Computed values

DD-PBE0 on HSE06 geometries predicts that N on O's site next to Zn on In's site in bixbyite In2O3 [Ia-3] (charge +2, spin 1, on the In site with 6 O at a mean 2.19 Å, about C1 symmetry, nucleus: In with 5 O at 2.10 to 2.17 Å, 3.35 Å from the atom with the most spin) (remark: the isotropic part lacks core polarization) has an indium-115 isotropic HFC constant of 13.7 MHz and an anisotropic ¹¹⁵In hyperfine interaction constant b (A∥ = a + 2b) of 2.99 MHz.
r2SCAN on HSE06 geometries predicts that a defect pair of a Se atom occupying a P lattice site and a vacant In site in InP (charge -1, spin 1/2, about Cs symmetry, nucleus: In with 4 P at 2.55 to 2.57 Å, 2.55 Å from the atom with the most spin) (remark: the isotropic part lacks core polarization; in a test radical the isotropic part was over 25% off the all-electron value) has an indium-115 isotropic HFC constant of -86.3 MHz and an anisotropic ¹¹⁵In hyperfine interaction constant b (A∥ = a + 2b) of -1.35 MHz.